[PBEsol ΔSCF on r2SCAN+rVV10 geometries] clean W(110), surface W atom (bonded to 10 W, and to O of the adsorbate; level with the adsorbate-free surface's top heavy atom; one of 2 alike) beside reacted acetic acid (split into C2H4O (on W) and O (on W)), coverage 0.88 per nm² (remark: its lab check passed, but had no case like this; other products may be lower): W 4f7/2 XPS peak position on a Fermi-referenced binding-energy scale calibrated with one measured line = 31.30 eV, ΔE_B(W 4f7/2) relative to the substrate line = -0.09 eV